DFT results

r²SCAN gives ThCoSb (Pnma) (no spin) a formation energy of -0.62 eV per atom. r²SCAN gives Ba₂MnIrSi₂ (P-4m2) a volume of 28.2 Å³ per atom.